Calculated properties

r2SCAN+rVV10 predicts that the reaction BH3(g) → BH2* + H* (dissociative adsorption; BH2 goes to the Sn atom and H to the Ge atom) at the two atoms of one dimer (bare Ge and bare Sn) on adsorbate-free Ge(001)-(2×1) (2.56 nm² cell) has a bond distance of the new B-Sn bond in the product state of 2.21 Å and a bond distance of the new H-Ge bond in the product state of 1.55 Å.
r2SCAN+rVV10 gives the reaction BH3(g) → BH2* + H* (dissociative adsorption; BH2 goes to the Sn atom and H to the Si atom) at the two atoms of one dimer (bare Si and bare Sn) on adsorbate-free Si(001)-(2×1) (2.36 nm² cell) a bond distance of the new B-Sn bond in the product state of 2.20 Å and a bond distance of the new H-Si bond in the product state of 1.50 Å.